Calculated properties

formula  symmetry  system  method  peak τ-scaled power factor σS²/τ at 300 K under the constraint abs(S) ≥ 100 μV K⁻¹ [×10¹⁰ W/(m K² s)]  peak τ-scaled power factor σS²/τ at 600 K under the constraint abs(S) ≥ 100 μV K⁻¹ [×10¹⁰ W/(m K² s)]
trigonal InGeTaO₆  P-31c, No. 163  electrons in the conduction band  r2SCAN+SOC  2.7  25